Computed values

At the DFT-PBEsol level, Ti2CuAl [I4/mmm] shows an enthalpy of formation of -0.26 eV atom⁻¹. At the DFT-PBE level, hexagonal TiP₂ [P6/mmm, hexagonal] (remark: doubtful: it includes the strain energy of another functional's geometry) shows an enthalpy of formation of -0.09 eV atom⁻¹.